Simulation summary

## CoPtIr2Ge2Si6 [Pm]
optB88-vdW results
calculated electronic band gap: 0.00 eV

## K₂PdS₂ [Immm], (100) surface, slab thickness = 10.8 Å
HSE06 hybrid DFT results
ionization energy: 3.05 eV

## Sc₂AsS [R3̄m], (101̄0) surface, slab thickness = 10.8 Å
r2SCAN meta-GGA results
density of electronic states g(E) within roughly 0.2 eV on either side of the Fermi level: 0.486 states/eV per atom

## CuAgCdGeS₂Se₂ [C2]
SCAN0 results
calculated electronic band gap: 1.98 eV

## PtNi₂Cu₅ [I4/mmm], (100) surface, slab thickness = 9.0 Å
r2SCAN meta-GGA results
surface energy per unit area: 2.02 J m⁻²

## Ba2V5O9 [P4/mmm], P substituting for O (site 4 of 4), 1 in 18
r2SCAN+rVV10 results
density of electronic states g(E) within roughly 0.4 eV on either side of the Fermi level: 0.373 states/eV per atom

## TiNbAu₈ [P4/m]
WC results
remark: doubtful: it includes the strain energy of another functional's geometry
ΔH_mix relative to TiAu₄ (I4/m) and NbAu₄ (I4/m): 3.120 meV per atom

## Pd₂SnSe₃ [P3̄], neutral Heᵢ center, simulation box of 36 atoms
r2SCAN meta-GGA results
maximum host-atom displacement Δr_max: 0.081 Å

## Mo₅Cr₃N₈ [Pmm2], neutral Cᵢ center, simulation box of 32 atoms
DFT (PBEsol) results
density of electronic states g(E) within roughly 0.4 eV on either side of the Fermi level: 0.506 states/eV per atom

## Cd3HgS2Se2 [R3m], In substituting for Hg, 1 in 4
HSE06 hybrid DFT results
calculated maximum gap around the Fermi energy: 0.819 eV
calculated energy of the lowest unoccupied state relative to the highest occupied state: 0.000 eV

## BaAg2Zn2 [I4/mmm], (100) surface, 4.7 Å film
TM results
remark: doubtful: it includes the strain energy of another functional's geometry
surface energy per unit area: 0.86 J m⁻²

## GdBi [Fm-3m], (001) surface, 15.7 Å film
r2SCAN meta-GGA results
work function φ: 4.02 eV

## D0c Pt₃Al, Ge_Pt center (site 1 of 2), x_Ge = 4.17%
r2SCAN meta-GGA results
remark: doubtful: the cell's symmetry or starting geometry may have kept it from a lower structure
density of electronic states g(E) within roughly 0.4 eV on either side of the Fermi level: 0.444 states/eV per atom

## GdZnPO [R3̄m], (112̄0) surface, slab thickness = 3.9 Å
r2SCAN meta-GGA results
highest spin magnetic moment among all atomic sites: 6.876 μ_B

## TlPbBr₃ [Cmcm], S_Br center (2-fold site), site fraction 1/18
r2SCAN meta-GGA results
substitution energy E_sub: 2.38 eV

## W₅Ag₂ [C2/m], (100) surface, slab thickness = 9.2 Å
WC results
density of electronic states g(E) within roughly 0.2 eV on either side of the Fermi level: 0.647 states/eV per atom